First-principles data

Formula & Symmetry & Theory & Result \\
\hline
trigonal AcFeSbO6 & P-31c & r2SCAN+U & nearest neighbours (Fe–O) 1.95 Å; nearest neighbours (Sb–O) 1.98 Å; nearest neighbours (Ac–O) 2.54 Å \\
triclinic C13H13ClN2O & P-1 & r2SCAN+rVV10 & nearest neighbours (H–O) 0.97 Å; nearest neighbours (H–N) 1.02 Å; nearest neighbours (C–H) 1.08 Å; nearest neighbours (C–N) 1.33 Å; nearest neighbours (C–C) 1.35 Å; nearest neighbours (H–Cl) 2.18 Å \\
orthorhombic Pb2ZnNpS5 & Cmc21 & r²SCAN & nearest neighbours (Zn–S) 2.27 Å; nearest neighbours (Np–S) 2.69 Å; nearest neighbours (Pb–S) 2.88 Å \\
Ba4Ag2Au5 & P2/m & r²SCAN & nearest neighbours (Ag–Ag) 2.68 Å; nearest neighbours (Ag–Au) 2.75 Å; nearest neighbours (Ba–Au) 3.31 Å \\